Simulation summary

Calculations on monoclinic HgMg2S2Se [Cm] with AK13 yield a hole effective mass (harmonic mean over directions) of 0.564 mₑ.
Calculations on trigonal IrCo(10-10) [P-3m1] (6.9 Å slab) with HISS yield a density of states within about 0.2 eV of the Fermi energy of 0.394 states/eV per atom, a spin polarization around the Fermi energy of 4.74 % and a maximum local spin moment of 2.306 μ_B.
With BEEF-vdW, we obtain for Fe5Si3 [P63/mcm] a density of states within about 0.4 eV of the Fermi energy of 0.892 states/eV per atom, a spin polarization around the Fermi energy of -46.95 % and a maximum local spin moment of 1.885 μ_B. When Fe5Si3 (P63/mcm) is measured, the ordered moment is 1.55 μB (Mn5Si3 type, for Fe, other of two inequivalent Fe sites).
Calculations on orthorhombic TiRuSi(010) [Pnma] (5.9 Å slab) with r²SCAN+D3(BJ)+SOC (remark: doubtful: it includes the strain energy of another functional's geometry) yield a surface energy per unit area of 2.97 J/m².